At the DFT (LDA) level, ZnGe2SiO5 (P3m1) shows a N(E) within ~0.2 eV of E_F of 0.113 states/eV per atom.
At the DFT-PBE level, CoAlNi2 (R3m) shows a density ρ of 7.255 g/cm3, a mean nearest-neighbour distance of 2.466 Å, an a-axis length of 2.601 Å, a lattice parameter c of 23.83 Å and an Al-site bond length averaged over the 12 nearest neighbours of 2.545 Å.